Simulation summary

At the rev-vdW-DF2 level, CH3C(O)O* → CH2C(O)O* + H* on Mo(110) (remark: not checked against measurements) shows a ΔrE for separately adsorbed species of -0.21 eV.
At the RPBE//r2SCAN+rVV10 level, the reaction GeCl2(g) → GeCl2* (addition to dangling bonds; the Ge atom bridges the two sites) at neighbouring atoms of two dimers in one row (bare Si and bare Si) on unpassivated, adsorbate-free Si(001) surface, 2×1 (in-plane supercell area 2.36 nm²) (remark: not checked against measurements; a state with two lone dangling bonds may have a lower, spin-polarized form) shows an E_rxn (product vs. separated reactants) of -0.87 eV.
According to RPBE//rev-vdW-DF2, CH2CCHC* → CHCCHC* + H* on Ru(0001) (remark: not checked against measurements) has a ΔrE for separately adsorbed species of -0.19 eV.
At the RPBE//rev-vdW-DF2 level, the reaction IrF* → Ir* + F* on Ir(211) precovered with 16.4 B per nm² (1.09 nm² cell) (remark: this method puts whole depositions too far uphill; the surface itself rearranges; an adsorbed state may be short-lived) shows a ΔrE for separately adsorbed species of -0.86 eV.
At the rev-vdW-DF2//r2SCAN+rVV10 level, the reaction [C6H5N]H* + HfCl4 → [C6H5N]HfCl3* + HCl at a full inhibitor layer of aniline (bound by aniline → C6H6N* + H*; 1.4 per nm²), less one molecule per cell, on SiO2 (amorphous, dried, strained exposed Si, 1.4 free OH/nm²) (in-plane cell area 1.45 nm²) (remark: not checked against measurements; one patch of a glass that a learned potential made; the slab has a lower form) shows an adsorbed-product state energy with respect to the isolated reactants of 0.07 eV and an overall energy change of reaction from isolated reactants to isolated products of 0.47 eV.
According to r2SCAN+rVV10//rev-vdW-DF2, CH3CH(CH3)OH* → CH3C(CH3)OH* + H* on Rh(111) (remark: not checked against measurements; the slab's lower magnetic state isn't used) has a ΔrE for separately adsorbed species of -0.23 eV.
According to HSE06-D3(BJ)//r2SCAN+rVV10, the reaction N-H* + N-SiHCl2* → (N)2SiHCl* + HCl (later ligand exchange; following N-H* + SiHCl3 → N-SiHCl2* + HCl; the grafted Si is bonded to one NH of the surface) on β-Si3N4(0001) substrate with reactive-site densities of 6.0 NH2/nm² and 6.0 NH/nm² (in-plane supercell area 1.50 nm²) (remark: not checked against measurements) has a ΔE_rxn (separated products) of 1.81 eV, a reaction energy including product desorption, at the best site found of 1.09 eV, a reaction energy, final state = products on the surface before desorption of 0.85 eV and a desorption energy E_des (gaseous product) of 0.96 eV.
According to RPBE//rev-vdW-DF2, NiSi(111), Ni/Si-terminated: cyclo[CH(SiH3)CHCHCHCH]* → cyclo[CH(SiH2)CHCHCHCH]* + H* (remark: not checked against measurements) has a ΔrE for separately adsorbed species of -0.63 eV.
According to r2SCAN+rVV10//rev-vdW-DF2, the reaction Ti(CH3CH(CH3)O)4(NH2)* → Ti(CH3CH(CH3)O)4(NH)* + H* on N/Ti-terminated TiN(100) (remark: this method puts whole depositions too far uphill) has a ΔrE for separately adsorbed species of 0.84 eV.
At the rev-vdW-DF2//r2SCAN+rVV10 level, the reaction Ru(CO)3(tmm·H)* + H2 → Ru(CO)2(tmm·H)(H2)* + CO on amorphous Al2O3 surface with 7.2 OH groups per nm² after Ru(tmm)(CO)3 reacts with O-H* to form O-Ru(CO)3(tmm·H)* (in-plane cell area 1.11 nm²) (remark: not checked against measurements; one patch of a glass that a learned potential made; the precursor's own reaction is doubtful; the slab has a lower form) shows an adsorbed-product state energy with respect to the isolated reactants of 0.98 eV, an overall energy change of reaction from isolated reactants to isolated products of 1.15 eV and a desorption energy E_des of the gas-phase product of 0.17 eV.